At the PBE level, V₂CrFe (P4/mmm, No. 123) shows a D(E) averaged from about 0.2 eV below to about 0.2 eV above EF of 0.617 states/eV per atom and a Fermi velocity averaged over the Fermi surface of 2.443 10⁵ m/s.
At the PBEsol level, Cd₂HgTe₃ (I4̄m2, No. 119) shows an a of 4.595 Å and a cell parameter along the c axis of 19.50 Å.
According to PBEsol, the Ge₃C (112̄0) surface (R3m, No. 160) (film thickness 3.6 Å) has an ionisation energy of 4.68 eV.
At the PBE0@PBE level, the (010) surface of LaYO3 (P21/m) (7.6 Å film) shows a conduction band minimum below the vacuum level of 0.82 eV.
According to revPBE, CuGaOS (P3m1, No. 156) (remark: doubtful: it includes the strain energy of another functional's geometry) has an E_f of -0.57 eV atom⁻¹.
At the PBEsol level, Al₃PAsSb (P3m1, No. 156) (remark: doubtful) shows an ε∞ (isotropic average) of 10.16 and an isotropically averaged refractive index n(λ → ∞) of 3.187.
At the MACE-MPA-0 (machine-learned potential) level, TaSi₃C₂Ge₂ (P3m1, No. 156) shows an E_f of 0.23 eV atom⁻¹.
According to HSE06, a neutral native germanium interstitial (Geᵢ) in zinc-blende Si₀.₅Ge₀.₅ (F4̄3m, No. 216) (calculated in a cell of 54 atoms) (remark: doubtful) has a cell spin magnetic moment of 2 μB.
At the PET-OMat-S (machine-learned potential) level, a neutral Al-on-Cu antisite in AlCu (R-3m) (32-atom cell, Cu-rich) shows a formation enthalpy of 0.58 eV.
According to r2SCAN, substitutional gallium on the lithium site (GaLi) in LiSb (P4/mmm, No. 123) (1 in every 16 substituted) has an a of 3.180 Å, a cell parameter along the c axis of 4.299 Å, an average distance from the impurity site to the 12 nearest atoms of 3.155 Å and a volume change per atom of 1.327 %.
At the PET-MAD-S 1.6 (machine-learned potential) level, antimony at a substitutional site (SbC) in C (Fd3̄m, No. 227) (1 in every 54 substituted) shows a ΔE_sub of 13.24 eV.
According to WC, a neutral Te interstitial in HgZnSeTe (R3m) (28-atom cell, from the pure elements) (remark: doubtful: it includes the strain energy of another functional's geometry) has a formation enthalpy of 1.87 eV.